Simulation summary

[PBEsol] Nb₈V₂Mo (space group #12), (1 1 0) face, 8.7-Å-thick slab: surface energy = 2.68 J/m²
[MS-B86bl] MgCd₂Y₃PtCu₂ (space group #38): formation energy = -0.48 eV per atom
[r²SCAN] CaNiGa₄ (space group #51), point defect Pt_Ni, substituted fraction x = 1/4: density of states within about 0.4 eV of the Fermi level = 0.285 states/eV per atom
[r²SCAN] FeNiSnO₄ (space group #74), point defect Ni_Sn⁰, 28-atom supercell, referenced to the pure elements (remark: doubtful: the run may have ended in a false, metastable or unconverged electronic or spin state): formation energy = -0.02 eV
[optB88-vdW] Ir5Rh3 (space group Cmmm): density of states within about 0.4 eV of the Fermi level = 1.116 states/eV per atom
[HSEsol+SOC] InAl₃N₄ (space group #160), (112̄0) face, 6.4-Å-thick slab: theoretical band gap = 2.49 eV
[r2SCAN+rVV10] CaRhSb2 (space group P4/nmm), (101) surface, 7.9 Å film: work function = 4.36 eV
[r²SCAN] gallium tantalate (space group #33), (0 1 0) face, 4.6-Å-thick slab: surface energy = 1.76 J/m²
[r²SCAN] Rh₂AgSn₂, (100) thin film, thickness: approx. 11 Å, indexing: ordered cell, substitution: Ir for outermost Rh: work function = 4.70 eV
[HSE06] Co₃NiP₄ (space group #6), point defect Vac_P⁰ (next to 4 Co and 2 Ni), simulation box of 32 atoms: density of states within about 0.4 eV of the Fermi level = 0.300 states/eV per atom
[r²SCAN] ScAuSi (space group #187), (112̄0) face, 8.4-Å-thick slab: theoretical band gap = 0.00 eV
[r²SCAN] Hf₂TiSiGe (space group #8): volume = 17.8 Å³ per atom
[r2SCAN+rVV10] Co₂CdSi (space group #65): volume = 12.2 Å³ per atom
[HISS] Hf₂Au₂In (space group #136): density of states within about 0.4 eV of the Fermi level = 0.382 states/eV per atom
[PET-OMat-S (machine-learned potential)] V5MnRu6 (space group Cmmm) (remark: not the ground state): formation energy = -0.22 eV per atom
[r2SCAN+rVV10] vanadium(V) oxide (space group #2), point defect As_V (5-fold site), substituted fraction x = 1/8 (remark: doubtful: it includes the strain energy of another functional's geometry): substitution energy = 5.20 eV
[PBEsol] CrNiN₂ (space group #122), (1 1 0) face, 4.5-Å-thick slab: work function = 4.80 eV
[PBEsol] DyWB4 (space group Pbam): volume = 10.3 Å³ per atom
[PBEsol] Cd₄HgSe₅ (space group #160), (112̄0) face, 6.5-Å-thick slab: surface energy = 0.34 J/m²
[EV93] HfZr₂TiN₄ (space group #187), (112̄0) face, 4.6-Å-thick slab: density of states within about 0.2 eV of the Fermi level = 0.651 states/eV per atom
[LDA] HfZrIr₂W₂ (space group #44): volume = 16.8 Å³ per atom
[r²SCAN] Ti2NbAl9 (space group Immm), (001) surface, 17.2 Å film: work function = 4.44 eV
[r²SCAN] W₂Co₃Cu₂Ni (space group #5): volume = 11.9 Å³ per atom
[LDA] Ta₇Mo (space group #12), point defect Hf_Ta (next to 8 Ta), substituted fraction x = 1/28 (remark: doubtful: it includes the strain energy of another functional's geometry): substitution energy = 0.37 eV